Calculated properties

CuAu8Zn2 [C2/m] | r2SCAN | 400–700 nm absorption cross section per volume of a sphere in water in the small-particle limit: 29 μm²/μm³ | 700–1350 nm absorption cross section per volume of a sphere in water in the small-particle limit: 1.3 μm²/μm³